Computed values

Within r2SCAN meta-GGA, Mn at the Σ7 symmetric tilt GB with (321) boundary plane and [-111] rotation axis in fcc Ir (one solute per 0.83 nm² of GB, occupying the Ir site that is most compressed) (remark: this method missed its lab check) is found to have an energy of the segregated solute minus that of the solute on a substitutional site in bulk Ir of 0.06 eV.